When NbMoS4 (P-6m2, hexagonal) ((0001) biaxial strain, ε = +3%) is calculated with GFN1-xTB (tight binding), the mean atomic volume is 17.9 Å³ per atom. We ran DFT-PBEsol on InGaN2 (Pmmn, orthorhombic) and found that its mean atomic volume is 12.9 Å³ per atom. We ran DFT-PBEsol on CoCu (Pm-3m, cubic) and found that its mean atomic volume is 10.9 Å³ per atom. When CoNiSi2 (P2_1, monoclinic) is calculated with MACE-MPA-0 (machine-learned potential), the mean atomic volume is 10.9 Å³ per atom.